Calculated properties

| crystal | symmetry | case | method | energy relative to the P-4m2 order [meV/atom] |
|---|---|---|---|---|
| Ga3BP4 | P-4m2, #115 | Pmm2-ordered | PET-OMAD-S (machine-learned potential) | 0.000 |